Q: What does DFT-LDA give for Ge$_3$S$_2$Se$_2$Sn [Pm] (remark: doubtful: it includes the strain energy of another functional's geometry)?
A: The energy of mixing ΔE$_{mix}$ (reference states: SnGe$_3$Se$_4$ and SnGe$_3$S$_4$, both in space group Pm) is -1.889 meV per atom.